DFT results

a shorted capacitor of wurtzite Al0.75Sc0.25N (0001) between Zr-ended ZrN(111) electrodes, 8 cation planes thick, ordered alloy with zigzag chains of the rarer cation, rock-salt ZrN strained to fit the film, abrupt single-domain model, at the interface that the polarization points toward
functional: r2SCAN+rVV10
remark: not checked against measurements
N_contacts/A for N(film)–Zr(electrode): 2.8 per nm²
minimum d(N–Zr) across the interface (film N, electrode Zr): 2.80 Å
avg. contact length, film N to electrode Zr: 2.80 Å
N_contacts/A for Al(film)–Zr(electrode): 25.1 per nm²
minimum d(Al–Zr) across the interface (film Al, electrode Zr): 3.00 Å
avg. contact length, film Al to electrode Zr: 3.04 Å